Simulation summary

DFT-PBEsol predicts that a 2D slab of Cd2ZnCl6 (with the lattice vectors of Mg2ZnCl6) has an ionization energy of 7.73 eV.

RPBE gives a 2D slab of Cd2SSe (remark: doubtful) an ionization energy of 4.77 eV.

HSEsol gives a 2D slab of ScTeCl an ionization energy of 7.61 eV.

DFT (LDA) predicts that a 2D slab of Zr4S5Se3 (in-plane strain: +3.2%, biaxial) has an ionization energy of 6.34 eV.

WC gives a sheet of PbBi2Se4 (+3% uniaxial strain in its plane, at right angles to a shortest lattice vector) an ionization energy of 6.03 eV.

revPBE gives a 2D slab of Bi2As2SeS3Te2 (with the lattice vectors of Bi2Sb2SeS3Te2) (remark: doubtful) an ionization energy of 5.77 eV.

DFT-PBEsol gives a 2D slab of MoSeTe (remark: doubtful) an ionization energy of 4.84 eV.

DFT-HSE06 predicts that a 2D slab of SnZnSSe (remark: doubtful) has an ionization energy of 4.96 eV.

HSE06@PBE gives a 2D slab of WMoS4 (uniaxial ε = -1% along the shortest lattice translation) an ionization energy of 5.97 eV.

DFT (LDA) predicts that a sheet of Bi3SbTe6 has an ionization energy of 5.25 eV.

DFT-HSE06 gives a 2D slab of GeSe (remark: doubtful) an ionization energy of 6.09 eV.

DFT-HSE06 gives a 2D slab of HfS2 (in-plane strain: +0.75%, biaxial) an ionization energy of 6.96 eV.

TPSS predicts that a 2D slab of BiAsSe2Te (remark: doubtful) has an ionization energy of 5.87 eV.

SCAN gives a 2D slab of WMoSe4 an ionization energy of 5.42 eV.

DFT-r2SCAN predicts that a 2D slab of CdZnCl4 has an ionization energy of 8.29 eV.

HSEsol gives a sheet of PbTiCl3I3 (-0.8% biaxial strain in its plane) an ionization energy of 7.00 eV.